Simulation summary

compound; case; functional; remark; result
monoclinic Ga2O3; lithium replacing gallium, charge +1, spin 3/2, on the Ga site with 4 O at a mean 1.84 Å, about Cs symmetry, nucleus: Ga with 6 O at 1.93 to 2.06 Å, 4.39 Å from the atom with the most spin, mean of 2 alike; HSE06; "the ground state is unsure; the sign means little, as η is near 1"; "quadrupole coupling eQVzz/h of ⁶⁹Ga 10.5 MHz; field-gradient asymmetry η 0.91"
α-GaN; osmium replacing gallium, charge +3, spin 1, about C3v symmetry, nucleus: Ga with 4 N at 1.91 to 2.07 Å, 3.27 Å from the atom with the most spin, mean of 6 alike; PBEsol on HSE06 geometries; -; "quadrupole coupling eQVzz/h of ⁶⁹Ga 40.6 MHz; net spin on the atom (in its Voronoi cell) 0.016 electrons"